Simulation summary

With DFT (r2SCAN), we obtain for a (10$\bar{1}$0)-oriented Hf$_2$Zr$_7$ surface (space group P$\bar{6}$2m) (7.5 Å thick layer) a surface energy of 1.86 J/m2.